We ran r2SCAN meta-GGA on the (110) surface of Nb5Te4 (I4/m) (14.5 Å film) and found that its work function is 3.8 eV.
We ran GGA-PBEsol on the (0001) facet of MgFe6Ge4 (R-3m) (13.0 Å film) and found that its work function is 4.8 eV.